First-principles data

[r²SCAN] (001) rock-salt yttrium monosulfide surface (Fm-3m), 13.6 Å thick: surface energy γ = 0.65 J/m2
[r²SCAN] RuIrCuAl (P4mm), Ag substituting for Cu, 1 in 8: lattice parameter a = 2.754 Å, lattice parameter c = 7.140 Å, average distance from the dopant site to its 13 nearest neighbors = 2.778 Å, volumetric strain based on volume per atom = 3.385 %